Computed values

When the (311) surface of CrIr3 (space group Pm-3m) (3.4 Å film) is calculated with r²SCAN (remark: doubtful), the net magnetic moment μ is 0.5 Bohr magnetons per atom. When the (11-20) surface of NiAgCu2 (space group R3m) (6.6 Å film) is calculated with HISS, the net magnetic moment μ is 0.2 Bohr magnetons per atom. We ran GGA-PBEsol on ZrMn₂V (space group P4/mmm, tetragonal) and found that its net magnetic moment μ is 0.1 Bohr magnetons per atom. When a sheet of TiCo2Se3 (space group P21/m) (1 layer) is calculated with GAM, the net magnetic moment μ is 0.6 Bohr magnetons per atom.